Simulation summary

[DD-PBE0 on HSE06 geometries] silicon (Si), H_i-Fe_i complex, charge 0, spin 3/2, about Cs symmetry, nucleus: Si with 1 H at 1.58 Å, 3 Si at 2.32 to 2.39 Å and 1 Fe at 2.39 Å, 2.39 Å from the atom with the most spin (remark: the isotropic part lacks core polarization): Fermi-contact hyperfine coupling a for silicon-29 = -6.95 MHz, ²⁹Si dipolar hyperfine coupling T (A∥ = a_iso + 2T) = -2.09 MHz